Simulation summary

Crystal; Space group; System; Theory; Remark; Result
ordered Si₁.₅Ge₁.₅N₄; Pm, #6; neutral silicon monovacancy (site 1 of 3), 28-atom supercell; r2SCAN+D3(BJ); -; "net magnetic moment of the simulation cell (spin only) 4 μ_B; highest spin magnetic moment among all atomic sites 0.750 μ_B"
Ga2TeSe; P-6m2; neutral Ga vacancy (next to 1 Ga and 3 Te), 32-atom cell; vdW-DF-C09; doubtful; "net magnetic moment of the simulation cell (spin only) 0.333 μ_B; highest spin magnetic moment among all atomic sites 0.140 μ_B"
sodium nitrate (NaNO₃); C2/c, #15; germanium atom occupying a nitrogen lattice site, 1-in-6 replacement; DFT (PBE); -; "net magnetic moment of the simulation cell (spin only) 0.980 μ_B; highest spin magnetic moment among all atomic sites 0.132 μ_B"
Ti3GeO8; P2/m; neutral Ti vacancy (site 1 of 2), 48-atom cell; r2SCAN meta-GGA; doubtful: the moment doesn't fit the electron count, so bands are partly filled on this k-mesh; "net magnetic moment of the simulation cell (spin only) 2.948 μ_B; highest spin magnetic moment among all atomic sites 0.669 μ_B"
anatase hafnia; -; neutral hafnium monovacancy, 30-atom supercell; rSCAN; -; "net magnetic moment of the simulation cell (spin only) 4 μ_B; highest spin magnetic moment among all atomic sites 0.624 μ_B"
rubidium hexachloroplumbate (Rb₂PbCl₆); Fm3̄m, #225; gallium atom occupying a lead lattice site, 1-in-4 replacement; DFT (PBEsol); doubtful; net magnetic moment of the simulation cell (spin only) 0.500 μ_B
rock-salt lithium fluoride; -; palladium atom occupying a lithium lattice site, 1-in-27 replacement; DFT (PBEsol); -; "net magnetic moment of the simulation cell (spin only) 1 μ_B; highest spin magnetic moment among all atomic sites 0.746 μ_B"
TiNi₆Al; P4/mmm, #123; neutral titanium monovacancy, 32-atom supercell; DFT (PBE); -; "net magnetic moment of the simulation cell (spin only) 4.925 μ_B; highest spin magnetic moment among all atomic sites 0.283 μ_B"
ordered Ga₀.₅Al₀.₅N; P3m1, #156; neutral aluminum monovacancy, 36-atom supercell; PW91; -; "net magnetic moment of the simulation cell (spin only) 3 μ_B; highest spin magnetic moment among all atomic sites 0.672 μ_B"
alpha-Al2O3; R-3c; P substituting for O, 1 in 24; DFT (PBE); -; "net magnetic moment of the simulation cell (spin only) 1 μ_B; highest spin magnetic moment among all atomic sites 0.295 μ_B"
CdZn₆O₇; C2/m, #12; nitrogen atom occupying an oxygen lattice site (site 1 of 4), doped with 14.3% nitrogen; DFT-LDA; doubtful; "net magnetic moment of the simulation cell (spin only) 0.402 μ_B; highest spin magnetic moment among all atomic sites 0.092 μ_B"
ordered Hf₀.₂₅Zr₀.₇₅O₂; P4̄m2, #115; lanthanum atom occupying a zirconium lattice site (site 1 of 2), doped with 8.33% lanthanum; DFT (PBEsol); doubtful; net magnetic moment of the simulation cell (spin only) 0.997 μ_B